hexagonal La2O3 (P-3m1), Ge on La's site next to Y on La's site; PBE0 (remark: Ge_La–Y_La(-1) has rearranged away from the named sites; the host may rearrange around Ge_La–Y_La(-1)); transition level above valence band (+1/-1): 3.81 eV
LaIrIn5 (P4/mmm), neutral In vacancy, site 4i at 0 0.5 0.31, In-rich; r2SCAN meta-GGA; unrelaxed formation energy: 1.87 eV; change of net moment: 0.0 μB
MgSn2O3 (Pnma), O vacancy, site 4c at 0.09 0.25 0.05; r2SCAN with HSE06 band edges (remark: further charges may be stable); zero phonon line (electron capture at charge +1): 1.07 eV; relaxation energy (electron capture at charge +1): 0.47 eV; mean phonon energy (electron capture at charge +1): 40 meV; lower bound on the Huang Rhys factor (electron capture at charge +1): 11.8; classical barrier to nonradiative capture (electron capture at charge +1): 0.19 eV; emission peak if radiative (electron capture at charge +1): 0.60 eV
cubic B3Ca4LiN6(100) slab (No. 229), terminated by half a plane of Ca over N, from the bulk band edges; r2SCAN meta-GGA; ionization potential: 2.3 eV
orthorhombic Ca2Ga2O5 (No. 46), neutral Ca vacancy (VCa), Ca-rich chemical potentials; r2SCAN meta-GGA; unrelaxed formation energy: 10.24 eV
orthorhombic NbNiTe5(010) slab (No. 63), terminated by Te over 4 Te; r2SCAN+rVV10; surface energy: 0.2 J/m²
Sc6MoO12 (R-3), N on O's site, site 18f at 0.03 0.18 0.88, in the growth that favours it most; r2SCAN with HSE06 band edges (remark: further charges may be stable); formation energy with Fermi level at valence band top (charge +3): -1.99 eV; formation energy with Fermi level at valence band top (charge +2): -0.14 eV; formation energy with Fermi level at valence band top (charge +1): 1.69 eV; formation energy with Fermi level at valence band top (charge 0): 3.71 eV; formation energy with Fermi level at valence band top (charge -1): 4.87 eV
orthorhombic CuMgO2(201) slab (No. 67), terminated by O over Cu2Mg2O2; r2SCAN meta-GGA; moment within spheres of topmost atoms (Cu): 0.49 μB
tetragonal GeP4SiZn2(001) slab (No. 82), terminated by half a plane of P over ZnGe, from the bulk band edges; r2SCAN meta-GGA; electron affinity: 4.3 eV
BaY2S4 (Pnma), neutral S vacancy, site 4c at 0.48 0.25 0.28, S-rich; r2SCAN+rVV10; formation energy: 4.8 eV
SnB2O3F2 (P31m); r2SCAN+rVV10 with HSE06 band edges; p type limit above valence band: 1.07 eV; n type limit below conduction band: 2.30 eV
orthorhombic AsBaMgPSr(100) slab (No. 36), terminated by AsBaMgPSr over AsBaMgPSr, from the bulk band edges; HSE06 hybrid DFT; ionization potential: 3.9 eV